| crystal | symmetry | case | theory | remark | result |
|---|---|---|---|---|---|
| the gas-phase dissociative ionization e⁻ + toluene → CH2Ph⁺ + H + 2 e⁻ | - | - | ωB97M-V//ωB97X-D3(BJ) | - | thermochemical threshold energy at 0 K 11.00 eV |
| gas-phase reaction SnCl2(NH2)2 → SnCl2(NH2) + NH2 | - | - | r2SCAN-D4//PBE0-D3(BJ) | not checked against measurements | bond dissociation enthalpy at 298 K 271.7 kJ/mol |
| a-InGaZnO (In:Ga:Zn = 4:1:1) | - | O atom (bonded to 3 In and 1 Zn at 1.99 to 2.40 Å), melt-quench model no. 3, without defects | LAK on r2SCAN geometries | such values missed their lab check; a learned potential made the glass | quadrupole coupling C_Q of ¹⁷O -2.43 MHz |
| amorphous InGaZnO4 quenched at 3 K/ps | - | O atom (bonded to 1 In and 2 Ga; 3.81 Å from the defect) at interstitial H (charge -1; as a hydroxyl; nearest metals Ga at 2.4 Å, In at 2.7 Å, Ga at 2.7 Å, In at 2.9 Å and Ga at 3.2 Å) | LAK on r2SCAN geometries | such values missed their lab check; a learned potential made the glass; it may ionize in a larger cell; metals trap two of the electrons, and in HSE06 such forms are almost never as stable as charge +1 | quadrupole coupling C_Q of ¹⁷O 5.14 MHz |
| bare Mo(110) surface | - | HfCl4 adsorbed on a full inhibitor layer of butylphosphonic acid (bound by BuPO3H2 → PC4H10O3* + ½ H2; 5.9 per nm²), less one molecule per cell,, A = 1.54 nm² per cell | rev-vdW-DF2//r2SCAN+rVV10 | not checked against measurements; the reference layer relaxed to a lower form | molecular adsorption energy (negative if bound) -0.34 eV |
| [Mn(NO3)(OH)(H2O)4] (solvent: water) | - | octahedral, sextet, ligand bound by 1 O; ligand, in any protonation state: nitrate | B3LYP-D4/C-PCM with no outer waters | - | O-H bond length of the most positive H 0.971 Å; zero-point energy 324.2 kJ/mol; coordination number of Mn 6 |
| VSi2 | P6222 | native vanadium interstitial | RPBE | the same calculation in r2SCAN missed its lab check on diffusion in compounds; a lower path may exist | migration barrier (in the basal plane) 1.28 eV; activation energy of diffusion, formation plus migration (in the basal plane, stoichiometric crystal at 300 °C) 6.61 eV; migration barrier counted from the lowest metastable state on its path (in the basal plane) 1.00 eV |
| gaseous Se(SiMe3)Cl | - | - | PBE0-D3(BJ) | - | Se-Si distance (centre to ligand) 2.311 Å; Se-Cl distance (centre to ligand) 2.178 Å; intrinsic atomic orbital charge on the central Se -0.04 e; Bader charge on the central Se -0.32 e |
| N vacancy near the interface of Si3N4 on the polar faces of Al0.25Ga0.75N | - | 4.0 Å into amorphous Si3N4 from interface 2 (N face, (000-1), of Al0.25Ga0.75N), site bonded to 3 Si | HISS | one site in one model; the defect moves or rebonds away from this site; the same calculation in HSE06 missed its lab check | transition level above valence band of Al0.25Ga0.75N (+1/-1) 3.76 eV |
| gas-phase reaction TaCl(NMe2)4 → Ta(NMe2)4 + Cl | - | - | a collision-limit estimate on r2SCAN-D4//PBE0-D3(BJ) | not checked against measurements | log10 of an upper bound on the high-pressure rate constant in s⁻¹ (200 °C) -30.8; log10 of an upper bound on the high-pressure rate constant in s⁻¹ (300 °C) -22.5; log10 of an upper bound on the high-pressure rate constant in s⁻¹ (400 °C) -16.7 |
| AlSc | Pm-3m | randomly placed Al vacancies, concentration 12% on the aluminum sublattice, 6.1 per 100 sites overall | r2SCAN on PBEsol geometries | - | density of states at the Fermi level 0.53 states/(eV atom) |
| pristine Al(111) | - | N atom (bonded to 2 H and C, and to Al of the surface) of intact adsorbed aniline, adsorption density 0.91 nm⁻² | r2SCAN ΔSCF on r2SCAN+rVV10 geometries | not checked against measurements | core-level N 1s binding-energy shift (relative to N bonded to 2 H and C in gaseous aniline, after adding the adsorbate-free surface's work function) -0.34 eV; initial-state part of the N 1s shift (relative to N bonded to 2 H and C in gaseous aniline, after adding the adsorbate-free surface's work function) 2.25 eV; final-state (screening) part of the N 1s shift (relative to N bonded to 2 H and C in gaseous aniline, after adding the adsorbate-free surface's work function) -2.59 eV |
| gaseous Mo(CO)2(N2) | - | name: dicarbonyl(dinitrogen)molybdenum | B2GP-PLYP-D3(BJ)//ωB97X-D3(BJ) | not checked against measurements; a ground state's spin is unsure | adiabatic ionization energy 7.78 eV |
| bare Ru(0001) surface | - | RuO4 adsorbed on a full inhibitor layer of bis(dimethylamino)dimethylsilane (bound by SiMe2(NMe2)2 → SiC6H17N2* + ½ H2; 1.9 per nm²), A = 1.57 nm² per cell | transition-state theory on optB88-vdW//r2SCAN+rVV10 | not checked against measurements; the adsorbed precursor is ionized, so this holds only at about one per cell; with estimated vibrations | Arrhenius activation energy of molecular desorption (250 °C) 1.37 eV; log10 of the rate constant of molecular desorption in s⁻¹ (150 °C) -0.9; log10 of the rate constant of molecular desorption in s⁻¹ (250 °C) 2.2; log10 of the rate constant of molecular desorption in s⁻¹ (350 °C) 4.3 |
| pristine NiAl (110) facet | - | surface Ni atom (bonded to H, 6 Al and 4 Ni; 0.2 Å below the adsorbate-free surface's top heavy atom; one of 2 alike) beside reacted AsH3 (split into AsH (on Al and Ni) and 2 × H (on Ni)), adsorption density 1.08 nm⁻² | r2SCAN+rVV10 | other products may be lower | bond length Ni-H 1.66 Å; shortest bond length Ni-Al 2.39 Å; longest bond length Ni-Al 2.54 Å; shortest bond length Ni-Ni 2.57 Å; longest bond length Ni-Ni 2.84 Å |
| polar Pca2₁ phase of ZrO2 with 3.12 cat.% Y and 3.12 cat.% V | - | zero pressure, one Zr30YVO64 SQS | LDA | not checked against measurements | theoretical band gap (counting any defect levels) 1.68 eV |
| silicon (100)-(2×1) whose dimers each hold one OH and one hydrogen, all OH on the same side of the row, after 2.5 OH per nm² are replaced by fluorine | - | surface area of 1.18 nm² per cell | rev-vdW-DF2//r2SCAN+rVV10 | r2SCAN+rVV10 missed its lab check on level shifts | shift of the vacuum level from the unmodified surface (against the potential deep in the slab) 0.72 eV |
| Ti2AlC | P63/mmc | Ru migration by the vacancy mechanism, on Al's site, paired with a vacancy of Al | r²SCAN | - | magnetic moment of Ru (at the transition state) 0.12 μB; relaxation volume (at the transition state) -4.3 Å³; shortest Ru-Al distance (at the transition state) 2.68 Å; shortest Ru-Ti distance (at the transition state) 2.72 Å |
| ZnS | F-43m | coherent twin boundary on (111), rotational twin, out-of-plane strain of −3%, with the work done against the resulting stress, held constant, included | HSE06 on r2SCAN geometries | not checked against measurements | fault energy 5.3 mJ/m² |
| loss of one F atom from adsorbed SiCl3F to the surface, forming SiCl3* and F*, on Si-terminated NbSi2(10-12) | - | - | RPBE//rev-vdW-DF2 | not checked against measurements | reaction energy (each species adsorbed separately) -0.03 eV |
| pristine Co(0001) | - | ordered monolayer of the thiol C12H23F3S (R-SH → RS* + ½ H2, R = 12,12,12-trifluorododecyl), molecules packed at 3.17 per nm², 1 to a cell | rev-vdW-DF2 | this kind of calculation missed its lab check; such tilts were far too large | tilt of the tails from the surface normal 57 degrees |
| PdSi | Pnma | randomly placed Si atoms on Pd sites, concentration 12% on the palladium sublattice, 6.2 per 100 sites overall | GGA-PBEsol | a cell changed shape, which a film might not allow | shortest distance from Pd to the nearest Pd 2.75 Å; shortest distance from Pd to the nearest Si 2.37 Å; shortest distance from Si to the nearest Si 2.37 Å |
| chlorine adatom layer on (110)-oriented tetragonal-phase MoSi2 with Mo/Si surface termination | - | in-plane cell area 1.25 nm² | rev-vdW-DF2 | not checked against measurements; at best metastable in rev-vdW-DF2 | mean formation energy per adsorbate (12.8 per nm², against Cl2(g)) -1.30 eV |
| the reaction Al(Me-amd)Cl2* → AlCl2* + Me-amd* on Al/Rh-terminated RhAl(110) | - | Me-amd: N,N'-dimethylacetamidinate | harmonic transition-state theory on optB88-vdW//rev-vdW-DF2 | the same calculation in rev-vdW-DF2 missed its lab check on barriers; a lower minimum than the products' lies just after the saddle | log10 of the backward rate constant in s⁻¹ (300 °C, per site at unit coverages) 12.6 |